| Formula | Space group | Method | Remark | Energy of mixing from BaZrF6 and BaHfF6 in the Cmme structure [meV/atom] |
|---|---|---|---|---|
| Ba2HfZrF12 | C222 | Hartree-Fock | doubtful: it includes the strain energy of another functional's geometry | 0.072 |